Computed values

* rhombohedral Ba$_{2}$BiSbO$_{6}$ (space group R-3), +0.5% biaxial strain parallel to (0001): vdW-DF2 strain energy per atom 0.442 meV atom⁻¹, direction-averaged in-plane stress σ$_{ip}$ (positive for tension) 1.030 GPa
* orthorhombic AgSbSe (space group Pnma), -0.8% [001] uniaxial strain: SG4 strain energy per atom 0.129 meV atom⁻¹, uniaxial stress (tension positive) -0.182 GPa
* orthorhombic C$_{2}$Cl$_{4}$N$_{3}$P (space group Cmcm), (010) plane strained biaxially by +1.5%, remaining dimensions unchanged: LDA strain energy per atom 0.775 meV atom⁻¹, direction-averaged in-plane stress σ$_{ip}$ (positive for tension) 0.432 GPa
* Ga5Al2As5Sb2 (space group R3m), +4.5% uniaxial strain along [0001], other dimensions held: SG4 strain energy per atom 18.11 meV atom⁻¹, uniaxial stress (tension positive) 5.245 GPa
* monoclinic SnGe$_{2}$SSe$_{5}$ (space group Cm), +2.4% biaxial strain parallel to (001): r2SCAN+D3(BJ) strain energy per atom 12.35 meV atom⁻¹, direction-averaged in-plane stress σ$_{ip}$ (positive for tension) 3.410 GPa
* trigonal Mg$_{2}$SiO$_{4}$ (space group P-3m1), -2.25% [1-100] uniaxial strain: rigid-ion Morse (force field) strain energy per atom 1.978 meV atom⁻¹, uniaxial stress (tension positive) -2.734 GPa
* cubic CrGa (space group Pm-3m), +1.6% strain along the [111] axis, no transverse cell relaxation: MACE-MPA-0 (machine-learned potential) strain energy per atom 2.228 meV atom⁻¹, uniaxial stress (tension positive) 2.974 GPa
* orthorhombic CoNiAl$_{2}$ (space group Pmma), +1% biaxial strain parallel to (010): PET-OMat-S (machine-learned potential) strain energy per atom 1.530 meV atom⁻¹, direction-averaged in-plane stress σ$_{ip}$ (positive for tension) 2.103 GPa
* Pt3Ni4Ge4 (space group P3m1), +2.4% uniaxial strain along [0001], other dimensions held: MACE-MPA-0 (machine-learned potential) strain energy per atom 3.825 meV atom⁻¹, uniaxial stress (tension positive) 3.437 GPa
* monoclinic Ga$_{3}$Al$_{5}$PAs$_{7}$ (space group Pm), +1.6% strain along the [001] axis, no transverse cell relaxation: PET-OMAD-S (machine-learned potential) strain energy per atom 2.336 meV atom⁻¹, uniaxial stress (tension positive) 2.046 GPa
* tetragonal Ga$_{3}$Al$_{2}$As$_{5}$ (space group I-4m2), -2% biaxial strain parallel to (001): r²SCAN strain energy per atom 7.423 meV atom⁻¹, direction-averaged in-plane stress σ$_{ip}$ (positive for tension) -2.625 GPa
* monoclinic LiAlSiGeO$_{6}$ (space group P2), +1% biaxial strain parallel to (010): PET-OMat-S (machine-learned potential) strain energy per atom 0.965 meV atom⁻¹, direction-averaged in-plane stress σ$_{ip}$ (positive for tension) 1.116 GPa